Computed values

Formula & Symmetry & System & Functional & Remark & Result \\
\hline
NbRu2RhAl2 & P4mm & - & r2SCAN & - & E$_f$ -0.73 eV/atom \\
triclinic Mg$_4$TiSnO$_8$ & P-1 & (001) biaxial strain, ε = -1.5% & PBEsol & doubtful & harmonic average of the effective mass of holes over crystal directions 2.124 m_e \\